Computed values

r2SCAN, from the Fermi surface predicts that L12 cerium trialuminide has a mean plasma frequency of 4.37 eV. Experimentally, CeAl3 (phase not stated) has a plasma energy of 4 eV (10 K, Drude, unrenormalised, above coherence temperature, optical conductivity).
r2SCAN, from the Fermi surface gives hexagonal uranium trialuminide in P63/mmc a mean plasma frequency of 2.51 eV.
r2SCAN, from the Fermi surface gives orthorhombic Co-Ni-Pt-Al compound Co4Ni4PtAl in Cmmm a mean plasma frequency of 4.53 eV.
r2SCAN, from the Fermi surface gives orthorhombic Mn-Ni compound MnNi in Imma a mean plasma frequency of 2.62 eV.
r2SCAN, from the Fermi surface predicts that tetragonal Ru5Al7Si (ruthenium aluminum silicide) in I4mm has a mean plasma frequency of 2.58 eV.
r2SCAN, from the Fermi surface predicts that rhombohedral Sc-Cu-Al compound Sc2CuAl3 in R-3m has a mean plasma frequency of 4.80 eV.
r2SCAN, from the Fermi surface gives orthorhombic rhodium silicide a mean plasma frequency of 2.50 eV. Experimentally, RhSi (phase not stated) has a plasma energy of 1.4 eV (single crystal, unscreened, approximate, optical reflectivity).
r2SCAN, from the Fermi surface gives hexagonal Ca2Ni9B (calcium nickel boride) in P6/mmm a mean plasma frequency of 2.88 eV.
r2SCAN, from the Fermi surface gives LuHfCuAl3 in R3m a mean plasma frequency of 4.22 eV.
r2SCAN, from the Fermi surface gives orthorhombic Nb-Rh compound NbRh in Pmma a mean plasma frequency of 5.42 eV.